DFT results

According to hybrid DFT (HSE06), orthorhombic MgCuHfO4 (Imma) has a largest spin moment on one atom of 0.804 μB.

At the SOGGA level, Na3PuO4 (Fmmm) shows a largest spin moment on one atom of 3.298 μB.

At the DFT (r2SCAN) level, LiOsCl6 (R-3) (remark: doubtful: two programs disagree under PBEsol) shows a largest spin moment on one atom of 2.042 μB.

At the BLYP level, orthorhombic UWB4 (Cmmm) (+2% isotropic strain within the (001) plane) (remark: doubtful) shows a largest spin moment on one atom of 0.845 μB.